CrB-type NbB (Cmcm), r2SCAN structure, axes c < a < b by LAK + Boltzmann transport with a constant mean free path (remark: not checked against measurements) -> orbital MR (B ⊥ I, Bλ = 100 T nm, three-axis average) 1.3 %, orbital MR (B ⊥ I, Bλ = 1000 T nm, three-axis average) 48 %, ordinary (orbital) longitudinal magnetoresistance averaged over three axes at a field–mean-free-path product of 100 T nm 0.87 %, ordinary (orbital) longitudinal magnetoresistance averaged over three axes at a field–mean-free-path product of 1000 T nm 28 %
As1 Hg1 Pd5 (P4/mmm), geometry optimized at the r²SCAN level by HSE06 + Boltzmann transport with a constant mean free path (remark: not checked against measurements) -> orbital MR (B ⊥ I, Bλ = 100 T nm, three-axis average) 1.9 %, orbital MR (B ⊥ I, Bλ = 1000 T nm, three-axis average) 42 %, ordinary (orbital) longitudinal magnetoresistance averaged over three axes at a field–mean-free-path product of 100 T nm 0.71 %, ordinary (orbital) longitudinal magnetoresistance averaged over three axes at a field–mean-free-path product of 1000 T nm 15 %
tetragonal TiH2, geometry optimized at the r²SCAN level by r2SCAN + Boltzmann transport with a constant mean free path (remark: not checked against measurements) -> orbital MR (B ⊥ I, Bλ = 100 T nm, three-axis average) 1.3 %, orbital MR (B ⊥ I, Bλ = 1000 T nm, three-axis average) 60 %, ordinary (orbital) longitudinal magnetoresistance averaged over three axes at a field–mean-free-path product of 100 T nm 0.70 %, ordinary (orbital) longitudinal magnetoresistance averaged over three axes at a field–mean-free-path product of 1000 T nm 21 %
Nb1 P1 S1 (Immm), r2SCAN-optimized geometry with lattice parameters a < b < c by HSE06 + Boltzmann transport with a constant mean free path (remark: not checked against measurements) -> orbital MR (B ⊥ I, Bλ = 100 T nm, three-axis average) 1.3 %, orbital MR (B ⊥ I, Bλ = 1000 T nm, three-axis average) 46 %, ordinary (orbital) longitudinal magnetoresistance averaged over three axes at a field–mean-free-path product of 100 T nm 0.33 %, ordinary (orbital) longitudinal magnetoresistance averaged over three axes at a field–mean-free-path product of 1000 T nm 9.3 %